We ran MACE-MPA-0 (machine-learned potential) on Sn2CO6 (#21) (remark: doubtful: it relaxed to a cell whose proportions differ from the given one's by over 8%) and found that its cell volume per atom is 17 Å³/atom.
When RuNiGe2 (Pmc21) (+2.4% biaxial strain in the (001) plane) is calculated with DFT (r2SCAN), the cell volume per atom is 14 Å³/atom.